First-principles data

Formula & Space group & Case & Theory & Remark & Total magnetic moment per atom [μB per atom] \\
\hline
CrRu$_2$ & C2/m & (001) face, slab thickness = 6.0 Å & r²SCAN+SOC & doubtful & 0.55 \\